Simulation summary

PBEsol on r2SCAN geometries predicts that Rh on Ir's site in amorphous Ir45Ta55 (mean over sites) (remark: not checked against measurements; a learned potential made the glass; only 2 sites gave a value; sites were chosen for an easy hop of the host's atom) has a binding energy of the solute–V_Ir pair at neighbouring sites (positive = bound) of -0.05 eV and a migration barrier into a neighboring Ir vacancy of 1.00 eV. RPBE on r2SCAN geometries predicts that Mo at an Ir site in a-Ir45Ta55 (mean of the per-site values) (remark: not checked against measurements; a learned potential made the glass; only 2 sites gave a value; sites were chosen for an easy hop of the host's atom) has a binding energy of the solute–V_Ir pair at neighbouring sites (positive = bound) of -0.17 eV. RPBE on r2SCAN geometries predicts that Al at an Ir site in a-Ir45Ta55 (mean of the per-site values) (remark: not checked against measurements; a learned potential made the glass; only 2 sites gave a value; sites were chosen for an easy hop of the host's atom) has a binding energy of the solute–V_Ir pair at neighbouring sites (positive = bound) of -0.25 eV and a migration barrier into a neighboring Ir vacancy of 0.88 eV.